Calculated properties

[PBEsol] rocksalt TiC in Fm-3m, Ru-on-Ti substitution, 1 in 16: D(E) averaged from about 0.4 eV below to about 0.4 eV above EF = 0.300 states/eV per atom
[optPBE-vdW] orthorhombic Sc5Co2Au in Fmmm, Li-on-Au substitution, 1 in 4: D(E) averaged from about 0.4 eV below to about 0.4 eV above EF = 1.067 states/eV per atom